DFT results

Formula, Space group, Case, Theory, Remark, Result
Ba3AsN, P6_3/mmc, hole carriers, HSE06 + SOC, -, highest power factor over relaxation time (300 K) 5.3 ×10¹⁰ W/(m K² s); highest power factor over relaxation time (600 K) 20 ×10¹⁰ W/(m K² s); highest power factor over relaxation time (900 K) 34 ×10¹⁰ W/(m K² s)
Na2Cu4S3, C2/m, conduction electrons, r2SCAN + SOC, "The undoped crystal's own electrons and holes change the coefficient by 10 μV/K or more up to 10¹⁸ per cm³ at 300 K, up to 10²⁰ at 600 K and up to 10²⁰ at 900 K, and the second set's often at heavier doping and lower temperature too. Those values, of which some even have their sign reversed, hang on the gap, and on giving electrons and holes the same relaxation time. r2SCAN usually makes a gap too narrow. HSE06 gives these bands a gap of 0.78 eV", "highest power factor over relaxation time (with a coefficient of at least 100 microvolt per K, 300 K) 2.8 ×10¹⁰ W/(m K² s)"
GeF3, Fm-3m, hole carriers, HSE06 + SOC, -, highest power factor over relaxation time (300 K) 33 ×10¹⁰ W/(m K² s); highest power factor over relaxation time (600 K) 56 ×10¹⁰ W/(m K² s); highest power factor over relaxation time (900 K) 71 ×10¹⁰ W/(m K² s)
SrMg2N2, P-3m1, conduction electrons, HSE06 + SOC, -, highest power factor over relaxation time (300 K) 11 ×10¹⁰ W/(m K² s); highest power factor over relaxation time (600 K) 36 ×10¹⁰ W/(m K² s); highest power factor over relaxation time (900 K) 66 ×10¹⁰ W/(m K² s)